Calculations on orthorhombic (C8H12N2)(Br2) (Immm) with r2SCAN+D4 yield a mass per unit volume of 1.53 g cm⁻³ and an energy above the convex hull of competing phases of 255 meV per atom.

With r2SCAN meta-GGA, we obtain for La5Ge3As (P63/mcm) a total density of states (TDOS) at EF of 0.052 per eV per atom.